DFT results

crystal  system  theory  remark  result
the aqueous oxidation of the Si-Si bond of Si(OH)3-SiH2OH (a cluster model of silicon) by HO2⁻  3 further explicit waters, etchant at 1 mol/L, multistep oxidation  ωB97M-V/SMD//B3LYP-D4  this method missed its lab check; rough, as its top isn't a saddle  Gibbs energy barrier at 25 °C (largest rise from the reactants or any minimum reached first) 27.1 kJ/mol; log10 of the Eyring rate per bond in s⁻¹ (25 °C, 1 mol/L of etchant) 8.0
the aqueous cleavage of the Ge-H bond of GeH2(SiH3)-H (a cluster model of SiGe) by OH⁻  3 further explicit waters, etchant at 1 mol/L, an alternative to the lowest path found, direct path with no adduct  DLPNO-CCSD(T)/CBS//B3LYP-D4 plus ωB97M-V/SMD solvation  this method missed its lab check; ωB97M-V's barriers for Ge and SiGe are far above those from measured etch rates  Gibbs energy barrier at 25 °C (largest rise from the reactants or any minimum reached first) 147.6 kJ/mol
aqueous cleavage of the In-O bond of In(OH)2(H2O)-OGa(OH)2(H2O) (a cluster model of an oxide of In, Ga, Zn or Sn, such as IGZO or ITO) by H2O2 (keeping its O-O bond)  3 added explicit waters, c(etchant) = 1 mol/L, via initial addition of the new group to the metal  ωB97M-V/C-PCM//B3LYP-D4  this method missed its lab check; the metal has fewer neighbors than in many solids, so may react far more easily than its film; the metal may hold too few waters; ωB97M-V's barriers on metals are below measured ones; forms with a further bridge, which can be much lower, were left out  Gibbs energy barrier at 25 °C (largest rise from the reactants or any minimum reached first) 58.3 kJ/mol; log10 of the Eyring rate per bond in s⁻¹ (25 °C, 1 mol/L of etchant) 2.6
the aqueous cleavage of the Si-O bond of SiF3-OSi(OH)3 (a cluster model of SiO2) by HO2⁻ (keeping its O-O bond)  3 further explicit waters, etchant at 1 mol/L, an alternative to the lowest path found, associative path  PBE0-D3(BJ)/SMD//B3LYP-D4  this method missed its lab check; the vibrations don't confirm a saddle  Gibbs energy barrier at 25 °C (largest rise from the reactants or any minimum reached first) 59.4 kJ/mol
HF attack on a Ge(OH)3-OSi(OH)3 cluster representing oxidized SiGe with Ge–O bond rupture in aqueous medium  associative pathway, 3 additional explicit waters, etchant concentration 1 mol/L  LC-ωPBE-D3(BJ)/SMD//B3LYP-D4  this method missed its lab check  Gibbs energy barrier at 25 °C (largest rise from the reactants or any minimum reached first) 33.2 kJ/mol; log10 of the Eyring rate per bond in s⁻¹ (25 °C, 1 mol/L of etchant) 7.0
aqueous cleavage of the Si-H bond of SiH(SiH3)2-H (a cluster model of silicon) by HO2⁻ (keeping its O-O bond)  associative pathway, 3 additional explicit waters, etchant concentration 1 mol/L  r²SCAN-D4/SMD//B3LYP-D4  this method missed its lab check  Gibbs energy barrier at 25 °C (largest rise from the reactants or any minimum reached first) 55.4 kJ/mol; log10 of the Eyring rate per bond in s⁻¹ (25 °C, 1 mol/L of etchant) 3.1
the aqueous cleavage of the Si-H bond of Si(AsH2)(SiH3)(OH)-H (a cluster model of silicon with arsenic) by OH⁻  3 further explicit waters, etchant at 1 mol/L, associative path  ωB97M-V/C-PCM//B3LYP-D4  this method missed its lab check  Gibbs energy barrier at 25 °C (largest rise from the reactants or any minimum reached first) 49.3 kJ/mol; log10 of the Eyring rate per bond in s⁻¹ (25 °C, 1 mol/L of etchant) 4.2
Si–F hydrolysis of Si(OH)F2-F (aqueous, HF-assisted)  associative pathway, 3 additional explicit waters, etchant concentration 1 mol/L  LC-ωPBE-D3(BJ)/SMD//B3LYP-D4  this method missed its lab check  Gibbs energy barrier at 25 °C (largest rise from the reactants or any minimum reached first, even off the path) 63.2 kJ/mol; log10 of the Eyring rate per bond in s⁻¹ (25 °C, 1 mol/L of etchant) 1.7
Si–C cleavage reaction of Si(CH2SiH3)2(OH)-CH2SiH3 (a cluster modeling SiC or SiCO) with HF in water  explicit solvation by 3 extra waters, 1 molar etchant, dissociative channel  PBE0-D3(BJ)/SMD//B3LYP-D4  this method missed its lab check  Gibbs energy barrier at 25 °C (largest rise from the reactants or any minimum reached first) 145.8 kJ/mol; log10 of the Eyring rate per bond in s⁻¹ (25 °C, 1 mol/L of etchant) -12.8
aqueous cleavage of the Si-O bond of SiH3-OSiH3 (a cluster model of hydrogen silsesquioxane) by water (helped by H3PO4)  3 additional explicit H₂O, etchant at 1 mol L⁻¹, alternative pathway (associative) rather than the lowest found  PBE0-D3(BJ)/SMD//B3LYP-D4  this method missed its lab check  Gibbs energy barrier at 25 °C (largest rise from the reactants or any minimum reached first) 74.8 kJ/mol
Si–Si bond cleavage in the silicon cluster model Si(SiH3)2(OH)-SiH3 by HF2⁻ in the presence of NH4⁺ in aqueous solution  explicit solvation by 3 extra waters, 1 molar etchant in preassociated form, associative channel, distinct from the lowest channel identified  ωB97M-V/C-PCM//B3LYP-D4  this method missed its lab check; rough, as a constrained structure stands in for a saddle  Gibbs energy barrier at 25 °C (largest rise from the reactants or any minimum reached first) 87.4 kJ/mol
the aqueous cleavage of the Ta-O bond of TaO(OH)2-OTaO(OH)2 (a cluster model of Ta2O5) by HO2⁻ (keeping its O-O bond)  3 further explicit waters, etchant at 1 mol/L, an alternative to the lowest path found, a path on which the metal first binds the new group  r²SCAN-D4/SMD//B3LYP-D4  this method missed its lab check; rough, as a constrained structure stands in for a saddle; the metal has fewer neighbors than in many solids, so may react far more easily than its film; the metal may hold too few waters; ωB97M-V's barriers on metals are below measured ones; forms with a further bridge, which can be much lower, were left out  Gibbs energy barrier at 25 °C (largest rise from the reactants or any minimum reached first) 67.5 kJ/mol